Simulation summary

compound  functional  minimum interfacial distance [Å]  interface dipole [eV]
LaPd₃ (111)/Sr₃P₂O₈ (0001)  r2SCAN+rVV10  2.54  1.83